First-principles data

compound	space group	theory	upper edge of the occupied d band [eV]
PtAuAl3	P3m1	r2SCAN+rVV10	-3.26
Li2PtSn	F-43m	r²SCAN	-1.87
Pt3Ga3Sn4	Im-3m	r²SCAN	-2.74
fluorite-type PtSn2	Fm-3m	r²SCAN	-2.46
MgCuBe	Imma	GGA-PBE	-2.38
BaPdSn2	Cmcm	r²SCAN	-1.98
SrPtAl3	I4mm	r2SCAN+rVV10	-2.23
CuSb	P6_3/mmc	r2SCAN+rVV10	-2.61